Calculated properties

## a-InGaZnO4 cooled at a rate of 3 × 10¹² K/s, Ga atom (bonded to 4 O at 1.78 to 1.91 Å), defect-free, quenched sample 8
r2SCAN with semicore states results
remark: such values missed their lab check; a learned potential made the glass
NQCC C_Q for Ga-71: -22.1 MHz